A sheet of GaTe (+2% biaxial strain in its plane) was studied in r2SCAN, where its directional harmonic mean hole mass ⟨1/mh*⟩⁻¹ equals 1.465 m_e, its E(ε) − E(0) equals 6.974 meV/atom and its average in-plane stress σ2D (+ tensile, − compressive) equals 1.502 N/m.
Within PBE, barium strontium hafnium oxide (BaSrHf2O6) in Fm-3m (remark: doubtful) is found to have a directional harmonic mean hole mass ⟨1/mh*⟩⁻¹ of 1.242 m_e.
barium hafnium tin oxide (Ba3HfSn2O9) in P4/mmm ([110] axis strained uniaxially by -1%) was studied in PBEsol, where its directional harmonic mean hole mass ⟨1/mh*⟩⁻¹ equals 1.762 m_e, its E(ε) − E(0) equals 1.178 meV/atom and its uniaxial stress (+ tensile, − compressive) equals -2.467 GPa.
cubic perovskite CsCaF3 in Pm-3m (+2% biaxial strain in the (001) plane) was studied in LDA (remark: doubtful), where its directional harmonic mean hole mass ⟨1/mh*⟩⁻¹ equals 3.549 m_e.